Calculated properties

crystal, space group, case, functional, remark, result, measured
Sn3Pb3S2Se4, P-3m1, "(10-10) face, d_slab = 3.6 Å", HSE06, -, E_vac − E_VBM 4.90 eV, -
Ag3Au2La4, P-3m1, "(11-20) face, d_slab = 10.2 Å", MS-PBEl, -, vacuum work function 2.87 eV, -
Ti4Nb4Zn, I4/mmm, "(100) surface, 9.4 Å film", PBEsol, -, DOS within ~0.2 eV of E_F 1.327 states/eV per atom, -
TaSiTe, P4/nmm, "ultrathin sheet, layer number N = 1", r2SCAN+D3(BJ), -, E_f -0.37 eV atom⁻¹, -
TlY2RbS4, P-6m2, "(11-20) face, d_slab = 10.0 Å", r²SCAN, -, computed bandgap energy 2.42 eV, -
Zn2Ag2Ca, I4/mmm, -, PET-MAD-S 1.6 (machine-learned potential), -, atomic volume 20.3 Å3/atom, -
CaCoNiSi2, I-4m2, -, PET-OMat-S (machine-learned potential), -, incompressibility 104 GPa, -
hexagonal Mn3Ge, P63/mmc, -, r²SCAN, doubtful, a 5.453 Å; mean nearest-neighbor separation 2.687 Å, "a = 5.347 Å (D0_19, composition Mn3.4Ge)"
PbNa2GeSe4, Cm, "neutral Pb on the Se site (site 2 of 3), 32 atoms per supercell, pure elements as reference", LDA, doubtful, formation enthalpy 2.16 eV, -
MoW4Nb, C2/m, "(100) face, d_slab = 3.9 Å", PBEsol, -, DOS within ~0.2 eV of E_F 1.015 states/eV per atom, -
WAlO4, C2/m, "Bi substituting for W, 1 in 8", PET-MAD-S 1.6 (machine-learned potential), -, ΔE_sub 5.59 eV, -
TlMnCl3, Pnma, "(001) surface, 21.7 Å film", HSE06, -, E_vac − E_VBM 6.87 eV, -
Al2In2AsSb3, P3m1, -, PBEsol, -, computed energy gap between occupied and unoccupied states 0.000 eV, -
TiNi3Zn2, P-3m1, -, r²SCAN, -, DOS within ~0.4 eV of E_F 0.662 states/eV per atom, -
BaCaZnS3, Cmcm, "neutral Ca vacancy, 36-atom cell", r²SCAN, -, average outward relaxation of the first-neighbor shell around the defect 0.045 Å; largest displacement of a host atom 0.136 Å, -
L21 AlCo2Mn, -, "Pb substituting for Mn, 25% Pb substitution", SOGGA, -, DOS within ~0.4 eV of E_F 0.624 states/eV per atom; DOS spin polarization near E_F 55.01 %; total magnetic moment per cell 13.04 Bohr magnetons; largest single-site spin moment (m_max) 2.690 Bohr magnetons, -
BaI2, P31m, "Se substituting for I (4-fold site), substituted fraction x = 1/18", TPSS, -, total magnetic moment per cell 1 Bohr magnetons; largest single-site spin moment (m_max) 0.398 Bohr magnetons, -
TaZr2Se6, -, "neutral Ta on the Zr site in a sheet, 36-atom simulation cell", HSE06, -, vacuum work function 5.10 eV, -
Pt3Co4, I4/mmm, -, PET-OMat-S (machine-learned potential), -, E_f -0.06 eV atom⁻¹, -
W3NbSe4Te4, P3m1, -, OFR2, doubtful, DOS within ~0.4 eV of E_F 0.262 states/eV per atom, -
V3Co13, Amm2, "neutral Co vacancy (site 6 of 7), 32-atom cell", PBEsol, doubtful, DOS within ~0.4 eV of E_F 1.299 states/eV per atom; DOS spin polarization near E_F -26.77 %; total magnetic moment per cell 19.56 Bohr magnetons; largest single-site spin moment (m_max) 1.426 Bohr magnetons, -
TaRuAu, I4mm, "(100) surface, 13.2 Å film", PBEsol, -, γ_surf 2.75 J/m^2, -
Sc3GeN2, P63/mmc, -, SCAN+rVV10, -, DOS within ~0.4 eV of E_F 0.216 states/eV per atom, -
ZnCdMgSe3, P3m1, "Al substituting for Zn (site 2 of 2), substituted fraction x = 1/6", PBEsol, -, computed energy gap between occupied and unoccupied states 0.000 eV, -
MgY2Ag, -, "(110) film, about 10 Å thick", r²SCAN, -, vacuum work function 3.66 eV, -
Zn2AgMg, I-4m2, "(100) face, d_slab = 4.1 Å", HSE06, doubtful, vacuum work function 3.69 eV, -
1T-CrTe2, -, "neutral interstitial H atom, Cr-rich case, periodic cell with 27 atoms", r²SCAN, doubtful: it includes the strain energy of another functional's geometry, formation enthalpy 0.76 eV, -
HgZnTe2, P63mc, "Ga substituting for Zn, 1 in 8", MACE-MPA-0 (machine-learned potential), -, ΔE_sub 0.62 eV, -
CuAlTe2, I-42d, -, HSE06, -, shear modulus (VRH average) 25.85 GPa; Hill-averaged Young's modulus 66.81 GPa; c11 73.67 GPa; c12 39.26 GPa; c13 44.29 GPa; c33 81.40 GPa, -
La6CN2O3, C2/m, -, r²SCAN, -, "a 16.20 Å; b-axis lattice constant 3.735 Å; lattice constant c 7.431 Å; ∠(a, c) of the conventional cell 103.1 deg", -
ZrCu2Na2S4, C2/m, "(010) face, d_slab = 7.4 Å", HSE12s, -, computed bandgap energy 2.41 eV, -
Ga2CuTi6, P-62m, -, r²SCAN, -, a 7.292 Å; lattice constant c 3.140 Å; calculated density 5.629 g cm⁻³; mean nearest-neighbor separation 2.622 Å; shortest interatomic distance d_min 2.494 Å, -